Formula & Space group & Case & Method & Remark & Surface energy σ [J m⁻²] \\
\hline
HfZn3 & Imma & (011) surface & DFT-r2SCAN & - & 1.56 \\
Ti$_2$Nb$_7$MoTe$_{12}$S$_4$(10$\bar{1}$0) surface & P$\bar{6}$m2 & - & DFT-r2SCAN & - & 0.67 \\
Sm$_2$CrCo$_3$Si$_4$(104) surface & P$\bar{4}$m2 & - & DFT-r2SCAN & - & 1.69 \\
Pb$_2$ZrTiO$_6$(110) surface & I4mm & - & DFT-r2SCAN & - & 0.90 \\
Bi$_4$Fe$_2$O$_9$(110) surface & C2 & - & r2SCAN+rVV10 & may be polar & 0.60 \\
CdZnSnSb$_2$Te(01$\bar{1}$2) surface & P3m1 & - & r2SCAN+rVV10 & - & 0.52 \\
Y$_6$Fe$_3$Ni(20$\bar{1}$) surface & Cm & - & DFT-r2SCAN & - & 0.95 \\
Nb$_2$Fe$_3$Al(11$\bar{2}$1) surface & P6$_3$/mmc & - & DFT-r2SCAN & - & 2.59 \\
GaSe(130) surface & I$\bar{4}$ & - & r2SCAN+rVV10 & - & 0.56 \\
Ni$_2$Pd$_{16}$B$_3$(001) surface & C2/m & - & DFT-r2SCAN & - & 1.39 \\
Fr2RbScF6 & Fm-3m & (331) surface & DFT-r2SCAN & - & 0.38 \\
Cu$_2$NbSbO$_6$(112) surface & C2/m & - & DFT-r2SCAN & - & 0.75 \\
Co3MnO8 & Cmmm & (010) surface & DFT-r2SCAN & - & 1.15 \\
Mg$_3$MoN$_4$(10$\bar{1}$0) surface & P6$_3$mc & - & DFT-r2SCAN & - & 1.18 \\
TiMoMnRu3Ga2 & Cmme & (001) surface & DFT-r2SCAN & - & 2.47 \\
TiWC$_2$(10$\bar{1}$4) surface & R$\bar{3}$m & - & DFT-r2SCAN & - & 1.49 \\
NiRuTaO6 & Cmmm & (201) surface & r2SCAN+U & - & 1.27 \\
CrSeS(100) surface & C2/m & - & r2SCAN+rVV10 & - & 0.22 \\
VCr$_2$C(023) surface & Cmcm & no spin & DFT-r2SCAN & - & 3.32 \\
Cu$_2$P(331) surface & Fm$\bar{3}$m & - & r2SCAN+rVV10 & - & 1.20 \\
Mn2SiO4 & Pnma & (010) surface & r2SCAN+U & - & 0.84 \\
LiSbO$_3$(010) surface & Pnna & - & DFT-r2SCAN & - & 1.32 \\
NaLaAu$_2$As$_2$(031) surface & Pnnm & - & r2SCAN+rVV10 & - & 0.85 \\
KCo$_2$S$_2$(001) surface & I4/mmm & - & DFT-r2SCAN & - & 0.40 \\
Cs$_3$Hg$_2$SnBi(10$\bar{3}$) surface & P2$_1$/m & - & DFT-r2SCAN & - & 0.15 \\
Sc$_2$Mn$_3$Fe(001) surface & Cmcm & - & DFT-r2SCAN & - & 1.92 \\
Rb$_2$NiAs$_2$(100) surface & Cmcm & no spin & DFT-r2SCAN & perhaps lowered by a distortion & 0.33 \\
Pd$_2$PtCuHg$_2$(001) surface & P4mm & - & DFT-r2SCAN & - & 1.12 \\
Zr$_3$NbMo$_4$N$_8$(10$\bar{3}$) surface & Pm & - & DFT-r2SCAN & - & 1.97 \\
LiLa$_3$TiO$_7$(011) surface & P2$_1$ & - & DFT-r2SCAN & - & 0.88 \\
Mn$_2$WSi(111) surface & Fm$\bar{3}$m & no spin & DFT-r2SCAN & - & 3.63 \\
PtTiO4 & Cmmm & (010) surface & DFT-r2SCAN & - & 1.26 \\